Simulation summary

According to PBE0-D3(BJ)//ωB97X-D3(BJ), electron-impact cracking of BHF gas to BF⁺ + H + 2e⁻ (remark: not checked against measurements) has a thermochemical threshold energy at 0 K of 13.08 eV. According to r2SCAN+rVV10, monoclinic (P21/c) HfO2 with uncompensated vacancies on 3.12% of the O sites (clamped to the polar phase's (111) plane at -2% biaxial strain, in its own lowest orientation, Hf32O62 cell) (remark: not checked against measurements; the monoclinic phase is strongly distorted) has a mean static permittivity (at fixed strain) of 21.1, a static permittivity normal to the film (at fixed strain, with its long axis at about 55° to the film's normal, its twofold axis at about 55° to the film's normal and the normal within its acute angle) of 19.1, a mean optical permittivity of 4.96, a lowest principal static permittivity (at fixed strain) of 15.0, a middle principal static permittivity (at fixed strain) of 20.2 and a highest principal static permittivity (at fixed strain) of 28.1. According to ωB97M-V/C-PCM//B3LYP-D4, the aqueous cleavage of the Hf-O bond of Hf(OH)3-OZr(OH)3 (a cluster model of doped or mixed HfO2) by HF with H3O⁺ (3 further explicit waters, etchant at 1 mol/L, its parts already together, a second alternative to the lowest path found, a path on which the metal first binds the new group) (remark: this method missed its lab check; the metal has fewer neighbors than in many solids, so may react far more easily than its film; the metal may hold too few waters; ωB97M-V's barriers on metals are below measured ones; forms with a further bridge, which can be much lower, were left out) has a Gibbs energy barrier at 25 °C (largest rise from the reactants or any minimum reached first) of 105.7 kJ/mol. According to harmonic transition-state theory on rev-vdW-DF2, the reaction RuO(dmpd)* → Ru(dmpd)* + O* on Ru(10-15) (dmpd: 2,4-dimethylpentadienyl) (remark: this method missed its lab check on barriers; the barrier may be too low, as DFT didn't follow the whole path) has a log10 of the forward rate constant in s⁻¹ (200 °C) of 8.6, a log10 of the forward rate constant in s⁻¹ (300 °C) of 9.3, a log10 of the forward rate constant in s⁻¹ (400 °C) of 9.8 and a log10 of the backward rate constant in s⁻¹ (300 °C, per site at unit coverages) of 4.2. At the rev-vdW-DF2//r2SCAN+rVV10 level, the reaction H(surface) + 1/2 F2(g) → F(surface) + 1/2 H2(g) on partially F-substituted Si(111):H (one H per top Si atom, 0.9 H nm⁻² exchanged for F) (1.15 nm^2 surface supercell) (remark: r2SCAN+rVV10 missed its lab check on metals) shows a mean reaction energy (from zero up to this coverage) of -3.69 eV. According to PBEsol on HSE06 geometries, an As–vacancy defect pair (AsSi–VSi) in 4H-carborundum (4H phase, net charge -1, total spin 1, both on silicon k sites, approximate point group C1) has a net spin on all the As atoms of 0.00 electrons, a net spin on all the C atoms of 1.83 electrons and a net spin on all the Si atoms of 0.17 electrons. According to ωB97M-V/SMD//B3LYP-D4 with 12 explicit outer waters plus a DLPNO-CCSD(T) correction found without them, the exchange reaction H₂O₂ + [Sb(HO₂)₂(OH)₄]⁻ ⇌ H₂O + [Sb(HO₂)₃(OH)₃]⁻ in aq. solution (ligand, in any protonation state: peroxide) (remark: not checked against measurements, and ωB97M-V/SMD's mean absolute error on binding constants is 1.8 log units) has a log10 of the equilibrium constant at 25 °C of -1.0. According to r2SCAN on r2SCAN+rVV10 geometries, a surface O atom (bonded to H and Si, and to Hf of the adsorbate; donating an H bond to N; level with the adsorbate-free surface's top heavy atom) beside the adsorbed product of the step O-Hf(C5H5)(NMe2)2* + O3 → O-Hf(NMe2)2(C5H5O3)* (earlier: HfCp(NMe2)3 binds at O-H and loses NMe2 as HNMe2) on SiO₂(101) (α-cristobalite, single SiOH: 4.9 nm⁻²) (areal coverage of 0.61 per square nanometer) (remark: the product may have lower forms) has a Bader charge of O (ground state) of -1.50 e and a Bader charge of O (with the core hole, counting its charge) of -0.91 e. At the r2SCAN ΔSCF on r2SCAN+rVV10 geometries level, an I atom (bonded to Si; one of 2 alike) of gaseous diiodosilane (SiH2I2) (isolated gas-phase molecule) shows a core-level I 3d5/2 binding energy (from the vacuum level, calibrated to one measured line) of 626.64 eV, a core-level I 3d5/2 binding-energy shift (relative to I bonded to H in gaseous HI) of -0.92 eV, an initial-state part of the I 3d5/2 shift (relative to I bonded to H in gaseous HI) of -0.09 eV and a final-state (screening) part of the I 3d5/2 shift (relative to I bonded to H in gaseous HI) of -0.83 eV. At the r2SCAN-D4//PBE0-D3(BJ) level, the gas-phase reaction TeCl(NEt2) → TeCl + NEt2 (remark: not checked against measurements; spin-orbit coupling is treated only roughly) shows a bond dissociation enthalpy at 298 K of 174.0 kJ/mol. At the a collision-limit estimate on r2SCAN-D4//PBE0-D3(BJ) with Lindemann falloff level, the gas-phase reaction Al(CH3CH(CH2)CH3)2(iPr-amd) → Al(CH3CH(CH3)NC(CH3)NCHCH3)(CH3CH(CH2)CH3)2 + CH3 (iPr-amd: N,N'-diisopropylacetamidinate) (remark: not checked against measurements) shows a log10 of an upper bound on the rate constant in s⁻¹ (300 °C, in 100 Pa of N2) of -5.9. According to RPBE//r2SCAN+rVV10, the etch step *Al + *OH + HBr(g) → *Al-Br + H2O(g) (HBr turning OH into H2O) on amorphous Al₂O₃ surface with 7.2 OH nm⁻² (1.11 nm^2 surface supercell) (remark: not checked against measurements; a higher saddle may lie on the way; a lower path may exist; one patch of a glass that a learned potential made; other bonds change too; the saddle covers only a later part of the step; the saddle covers only part of the step; the surface is metastable, as it has a lower form) has a reverse barrier (from the adsorbed products) of 0.25 eV. According to scalar-relativistic PBE0, a neutral Mn atom interacting with a neutral As atom in vacuum (spin-polarized (unrestricted), lowest state found) (remark: unlike r2SCAN's) has a net number of unpaired spins (1.3 Å apart) of 4, a net number of unpaired spins (1.4 Å apart) of 2, a net number of unpaired spins (1.5 Å apart) of 2 and a net number of unpaired spins (1.6 Å apart) of 2. At the RPBE//rev-vdW-DF2 level, NbCl₅ (niobium(V) chloride) (C2/m) (remark: not checked against measurements; has imaginary modes) shows a harmonic free energy of formation at 200 °C (from solid Nb and Cl2 gas at 1 bar) of -0.883 eV/atom, a harmonic free energy of formation at 300 °C (from solid Nb and Cl2 gas at 1 bar) of -0.821 eV/atom and a harmonic free energy of formation at 400 °C (from solid Nb and Cl2 gas at 1 bar) of -0.759 eV/atom. According to scalar-relativistic ωB97M-V, a neutral K atom interacting with a neutral Co atom in vacuum (lowest-lying state found, measured from the free-atom dissociation limit) (remark: not checked against measurements) has an interaction energy (0.5 Å apart) of 982.8 eV, an interaction energy (0.6 Å apart) of 531.1 eV, an interaction energy (0.7 Å apart) of 288.4 eV, an interaction energy (0.8 Å apart) of 165.5 eV, an interaction energy (0.9 Å apart) of 100.1 eV and an interaction energy (1 Å apart) of 62.87 eV. At the CCSD(T)//PBE0-D3(BJ) level, the gas-phase reaction Sn(tBu)(NMe2)3 + NH3 → Sn(NH2)(NMe2)3 + isobutane (remark: not checked against measurements; the barrier from the reactants' complex may be much higher) shows an activation enthalpy at 298 K (one step, from separated reactants) of 194.7 kJ/mol. At the transition-state theory on PBE0-D3(BJ) level, the gas-phase reaction GeCl3(NHEt) → GeCl3(NH2) + C2H4 (remark: not checked against measurements) shows a log10 of the high-pressure rate constant in s⁻¹ (200 °C) of -18.7, a log10 of the high-pressure rate constant in s⁻¹ (300 °C) of -13.0 and a log10 of the high-pressure rate constant in s⁻¹ (400 °C) of -9.0. At the HSE06 level, palladium copper boride (Pd₅Cu₅B₂) (F4̄3m) (crystal structure from r2SCAN) shows a mean Fermi velocity of 5.58 ×10⁵ m/s. According to r2SCAN, an O atom (neighbours Ga at 1.83 Å (which has 3 O), Ga at 1.85 Å (4 O), Zn at 1.92 Å (4 O); 2.79 Å from the defect) at an O vacancy (charge +1; the missing O was bonded to 1 Ga and 3 Zn; nearest metals Ga at 1.6 Å, Zn at 2.0 Å, Zn at 2.2 Å, Zn at 2.3 Å and Zn at 3.2 Å) in amorphous Ga-Zn mixed oxide with a molar Ga-to-Zn ratio of 1:2 (remark: not checked against measurements; a learned potential made the glass; this form is never the stable one in HSE06) has an isotropic ¹⁷O hyperfine coupling of -63.7 MHz, a principal ¹⁷O hyperfine value (smallest in size) of -55.6 MHz, a principal ¹⁷O hyperfine value (middle in size) of -56.0 MHz and a principal ¹⁷O hyperfine value (largest in size) of -79.6 MHz. At the HSE06 level, N substituting for O, with F added, near the a-Al₂O₃/a-InGaZnO₄ interface (in the amorphous InGaZnO₄, 6.5 Å away from interface 1) (remark: one site in one model; the glass itself may hold the carrier; includes a wider rearrangement of the stack; an unsure charge correction; its depth differs with its charge; this method missed its lab check) shows a transition level above valence band of amorphous InGaZnO4 (+4/0) of 2.35 eV and a transition level above valence band of amorphous InGaZnO4 (+4/-2) of 2.36 eV. According to r2SCAN, H_i defect in amorphous In-Sn-Zn oxide, cation ratio In:Sn:Zn = 3:1:2 (N = 145 atoms, sample 1) (remark: a learned potential made the glass; not checked against measurements; the RPA puts such levels lower in energy) has a transition level below conduction band (+1/-1, between each charge's most stable site, counting only the hydride at -1) of -1.39 eV. At the rev-vdW-DF2//r2SCAN+rVV10 level, the reaction O(surface) + Br2(g) → 2 Br(surface) + 1/2 O2(g) on initially pristine wurtzite-phase ZnO (101̄0) after 1 O → 2 Br exchange at 4.5 O per nm² (1.34 nm^2 surface supercell) (remark: not checked against measurements; a rebuilt layer, which a real surface needn't reach) shows a mean reaction energy (from zero up to this coverage) of -0.76 eV. At the r2SCAN+rVV10 level, tris(tert-butoxy)(hydroxy)silane adsorbed on non-crystalline Si₃N₄ with 4.3 surface NH₂ and 4.3 surface NH per square nanometer (simulation cell cross-section 1.16 nm²) (remark: crowded by its periodic images; one patch of a glass that a learned potential made; the slab has a lower form) shows a change in the cell's dipole moment on adsorption (positive if its positive end points outward) of -0.01 e Å, a zero-point correction to the adsorption energy of 0.04 eV and a harmonic entropy of adsorption (250 °C, 1 bar) of -224 J/(mol K). According to RPBE//rev-vdW-DF2, the surface reaction Al(C₂H₅)₂* + TaBr₅* ⟶ Al(C₂H₅)₂Br* + TaBr₄* on the Al-terminated Al₃Ta(110) slab (remark: a lower minimum lies just before the saddle) has an activation barrier from the separately adsorbed reactants of 0.23 eV.